DFT results

Q: What does HSE06 give for the Ti$_\text{Al}$–H$_\text{i}$ center in wurtzite AlN (space group P6$_3$mc) (in its lowest form at each charge) (remark: not checked against measurements)?
A: The (0/−) charge transition level above the VBM is 4.14 eV, the ∂(ε(0/-1) − E$_{VBM}$)/∂P is 19 meV/GPa and the pressure coefficient of E$_C$ − ε(0/-1) is 25 meV/GPa.

Q: What does HSE06 + transition-state theory with r2SCAN prefactors give for H_i in low-density a-InGaZnO$_4$ (ρ = 5.53 g/cm³) (168-atom sample no. 7) (remark: a learned potential made the glass; the activation energy is too high, to judge by measurements)?
A: The activation energy of the defect's diffusivity at charge +1, 100 to 400 °C is 1.16 eV and the log10 D$_0$ (cm²/s), q = +1, 100–400 °C is -1.3.